{"formula": "rutile cell of 8 TiO₂ formula units in which hafnium replaces 1 of the titanium atoms", "case": "(101) film clamped to the lattice of SnO2, space group P1, the ideal rutile cell's axes, single domain at 0 K and fixed strain", "xc": "LDA", "remark": "the same calculation in r2SCAN+rVV10 missed its lab check; for one orientation of the dopants; the cell is polar, so this may be a frozen ferroelectric's response; undoped rutile TiO2 comes out much too soft", "cross-plane relative permittivity εr from the D–E chord between ±1 MV/cm": 129, "P_ind normal to the film (E = 1 MV/cm, stiffer sense) [μC cm⁻²]": 11.12, "out-of-plane energy storage density at 1 MV/cm (stiffer polarity) [J/cm³]": 5.48}
{"formula": "rutile TiO₂ codoped with 2 Ga_Ti and 2 Cl_O per 8 f.u.", "case": "lowest arrangement found, stress-free, space group Cm, the ideal rutile cell's axes a ≤ b, single domain at 0 K and fixed strain", "xc": "PBEsol", "remark": "the same calculation in r2SCAN+rVV10 missed its lab check; the cell is polar, so this may be a frozen ferroelectric's response; undoped rutile TiO2 comes out much too soft", "dielectric constant along c between fields of ±1 MV/cm": 44.7, "polarization change ΔP from 0 to 1 MV/cm along the stiffer of the ±c directions [μC cm⁻²]": 3.87, "capacitive energy density on charging to 1 MV/cm along +c or −c, whichever is dielectrically stiffer [J/cm³]": 1.93, "induced dipole moment per unit volume at 1 MV/cm along +c or −c, whichever is dielectrically softer [μC cm⁻²]": 3.88, "energy stored per unit volume at 1 MV/cm with the field along c in the more easily polarised sense [J/cm³]": 1.93}
{"formula": "perovskite-structured SrZrO₃", "case": "(001) film at -3% biaxial strain, space group P21/m, pseudocubic axes a ≤ b, single domain at 0 K and fixed strain", "xc": "r2SCAN+rVV10 with PBEsol's Born charges and ε∞", "remark": "not checked against measurements", "cross-plane relative permittivity εr from the D–E chord between ±1 MV/cm": 54.3, "induced out-of-plane polarisation at a field of 1 MV/cm [μC cm⁻²]": 4.72, "stored energy density U (E = 1 MV/cm, out of plane) [J/cm³]": 2.34}
{"formula": "anatase cell of 12 TiO₂ units in which aluminum replaces 2 of the titanium atoms and 1 oxygen atom is missing", "case": "lowest arrangement found, stress-free, space group C2/m, the ideal anatase cell's axes a ≤ b, single domain at 0 K and fixed strain", "xc": "LDA", "remark": "the same calculation in r2SCAN+rVV10 missed its lab check", "relative permittivity εr in the b direction from the D–E chord between ±1 MV/cm": 35.4, "induced polarization ΔP along b at E = 1 MV/cm [μC cm⁻²]": 3.05, "energy storage density at 1 MV/cm along b [J/cm³]": 1.52}
{"formula": "perovskite-phase SrTiO₃ with Hf occupying 1 of the Ti sites in 4 formula units", "case": "(001) film clamped to the lattice of SrVO3, space group P4, pseudocubic axes a ≤ b, single domain at 0 K and fixed strain", "xc": "LDA", "remark": "the same calculation in r2SCAN+rVV10 missed its lab check; for one orientation of the dopants; the cell is polar, so this may be a frozen ferroelectric's response; omits the quantum motion that keeps real SrTiO3 non-polar", "cross-plane relative permittivity εr from the D–E chord between ±1 MV/cm": 39.7, "P_ind normal to the film (E = 1 MV/cm, stiffer sense) [μC cm⁻²]": 3.29, "out-of-plane energy storage density at 1 MV/cm (stiffer polarity) [J/cm³]": 1.61}
{"formula": "anatase modification of TiO₂", "case": "(101) film at -1% biaxial strain, space group C2/m, the ideal anatase cell's axes, single domain at 0 K and fixed strain", "xc": "PBEsol", "remark": "the same calculation in r2SCAN+rVV10 missed its lab check", "cross-plane relative permittivity εr from the D–E chord between ±1 MV/cm": 64.4, "induced out-of-plane polarisation at a field of 1 MV/cm [μC cm⁻²]": 5.62, "stored energy density U (E = 1 MV/cm, out of plane) [J/cm³]": 2.78}
{"formula": "anatase TiO2 with 4 Ge for Ti in 8 formula units", "case": "one quasi-random cell, stress-free, space group P2221, the ideal anatase cell's axes a ≤ b, single domain at 0 K and fixed strain", "xc": "PBEsol", "remark": "the same calculation in r2SCAN+rVV10 missed its lab check", "relative permittivity εr in the b direction from the D–E chord between ±1 MV/cm": 24.0, "induced polarization ΔP along b at E = 1 MV/cm [μC cm⁻²]": 2.03, "energy storage density at 1 MV/cm along b [J/cm³]": 1.01}
{"formula": "rutile phase of TiO₂", "case": "(101) film clamped to the lattice of RuO2, space group P21/c, the ideal rutile cell's axes, single domain at 0 K and fixed strain", "xc": "r2SCAN+rVV10 with PBEsol's Born charges and ε∞", "remark": "this method missed its lab check; undoped rutile TiO2 comes out much too soft", "cross-plane relative permittivity εr from the D–E chord between ±1 MV/cm": 249, "induced out-of-plane polarisation at a field of 1 MV/cm [μC cm⁻²]": 21.92, "stored energy density U (E = 1 MV/cm, out of plane) [J/cm³]": 9.76}
{"formula": "SrTiO₃–BaTiO₃ perovskite superlattice with (111) orientation", "case": "2 and 2 cation planes in turn, stress-free, space group Cm, pseudocubic axes a ≤ b ≤ c, single domain at 0 K and fixed strain", "xc": "LDA", "remark": "the same calculation in r2SCAN+rVV10 missed its lab check; seems to include a switch that may be irreversible; the cell is polar, so this may be a frozen ferroelectric's response; omits the quantum motion that keeps real SrTiO3 non-polar", "effective dielectric permittivity across the layers for a field swing of ±1 MV/cm": 324, "polarization induced by 1 MV/cm (normal to the layers, in the stiffer sense) [μC/cm²]": 23.70, "energy density stored at 1 MV/cm (normal to the layers, in the stiffer sense) [J/cm³]": 6.15, "polarization induced by 1 MV/cm (normal to the layers, in the softer sense) [μC/cm²]": 33.45, "energy density stored at 1 MV/cm (normal to the layers, in the softer sense) [J/cm³]": 5.94}
{"formula": "perovskite-phase SrTiO₃ with Ca occupying 5 of the Sr sites in 8 formula units", "case": "one quasi-random cell, stress-free, space group Pm, pseudocubic axes a ≤ b ≤ c, single domain at 0 K and fixed strain", "xc": "r2SCAN+rVV10 with PBEsol's Born charges and ε∞", "remark": "this method missed its lab check; the perovskite cell's tilts and polarity may come from its cation order; the cell is polar, so this may be a frozen ferroelectric's response; omits the quantum motion that keeps real SrTiO3 non-polar", "a-axis relative permittivity between −1 and +1 MV/cm": 188, "induced polarization along the a axis at E = 1 MV/cm [μC cm⁻²]": 16.53, "a-axis stored energy density U at 1 MV/cm [J/cm³]": 6.46}
{"formula": "perovskite LaLuO3", "case": "(001) film at +3% biaxial strain, space group P21/m, pseudocubic axes a ≤ b, single domain at 0 K and fixed strain", "xc": "r2SCAN+rVV10 with PBEsol's Born charges and ε∞", "remark": "not checked against measurements", "cross-plane relative permittivity εr from the D–E chord between ±1 MV/cm": 25.5, "induced out-of-plane polarisation at a field of 1 MV/cm [μC cm⁻²]": 2.17, "stored energy density U (E = 1 MV/cm, out of plane) [J/cm³]": 1.10}
{"formula": "rutile phase of TiO₂", "case": "(111) film clamped to the lattice of WO2, space group C2/c, the ideal rutile cell's axes a ≤ b, single domain at 0 K and fixed strain", "xc": "PBEsol", "remark": "the same calculation in r2SCAN+rVV10 missed its lab check; undoped rutile TiO2 comes out much too soft", "cross-plane relative permittivity εr from the D–E chord between ±1 MV/cm": 107, "induced out-of-plane polarisation at a field of 1 MV/cm [μC cm⁻²]": 9.35, "stored energy density U (E = 1 MV/cm, out of plane) [J/cm³]": 4.60}
{"formula": "anatase TiO2 with 1 Be for Ti and 1 interstitial Be in 16 formula units", "case": "lowest arrangement found, stress-free, space group P1, the ideal anatase cell's axes a ≤ b, single domain at 0 K and fixed strain", "xc": "LDA", "remark": "the same calculation in r2SCAN+rVV10 missed its lab check; the cell is polar, so this may be a frozen ferroelectric's response", "relative permittivity εr in the b direction from the D–E chord between ±1 MV/cm": 48.2, "induced polarization ΔPb at 1 MV/cm (E ∥ b, polarity with the weaker response) [μC cm⁻²]": 4.15, "stored energy density at 1 MV/cm along the b axis for the stiffer field polarity [J/cm³]": 2.06, "field-induced polarization at 1 MV/cm along b in the softer sense [μC cm⁻²]": 4.20, "energy-storage density W at E = 1 MV/cm (E ∥ b, softer polarity) [J/cm³]": 2.09}
{"formula": "(Y, Li) co-doped anatase TiO₂ (1 Y_Ti + 1 Li_i in 8 f.u.)", "case": "lowest arrangement found, stress-free, space group P1, the ideal anatase cell's axes a ≤ b, single domain at 0 K and fixed strain", "xc": "PBEsol", "remark": "the same calculation in r2SCAN+rVV10 missed its lab check; functionals give different space groups; seems to include a switch that may be irreversible; the cell is polar, so this may be a frozen ferroelectric's response", "relative permittivity εr in the b direction from the D–E chord between ±1 MV/cm": 118, "induced polarization ΔPb at 1 MV/cm (E ∥ b, polarity with the weaker response) [μC cm⁻²]": 6.59, "stored energy density at 1 MV/cm along the b axis for the stiffer field polarity [J/cm³]": 3.25, "field-induced polarization at 1 MV/cm along b in the softer sense [μC cm⁻²]": 14.14, "energy-storage density W at E = 1 MV/cm (E ∥ b, softer polarity) [J/cm³]": 3.46}
{"formula": "perovskite-structured BaSnO₃", "case": "(110) film at 0% biaxial strain, space group Pm-3m, pseudocubic axes a ≤ b, single domain at 0 K and fixed strain", "xc": "r2SCAN+rVV10 with PBEsol's Born charges and ε∞", "remark": "not checked against measurements", "cross-plane relative permittivity εr from the D–E chord between ±1 MV/cm": 18.2, "induced out-of-plane polarisation at a field of 1 MV/cm [μC cm⁻²]": 1.52, "stored energy density U (E = 1 MV/cm, out of plane) [J/cm³]": 0.76}
{"formula": "TiO₂:Pb,Ta (rutile, 1 Pb_Ti + 2 Ta_Ti in 8 f.u.)", "case": "lowest arrangement found, stress-free, space group Cm, the ideal rutile cell's axes a ≤ b, single domain at 0 K and fixed strain", "xc": "LDA", "remark": "the same calculation in r2SCAN+rVV10 missed its lab check; the cell is polar, so this may be a frozen ferroelectric's response; undoped rutile TiO2 comes out much too soft", "dielectric constant along c between fields of ±1 MV/cm": 43.0, "polarization change ΔP from 0 to 1 MV/cm along the stiffer of the ±c directions [μC cm⁻²]": 3.63, "capacitive energy density on charging to 1 MV/cm along +c or −c, whichever is dielectrically stiffer [J/cm³]": 1.81, "induced dipole moment per unit volume at 1 MV/cm along +c or −c, whichever is dielectrically softer [μC cm⁻²]": 3.80, "energy stored per unit volume at 1 MV/cm with the field along c in the more easily polarised sense [J/cm³]": 1.93}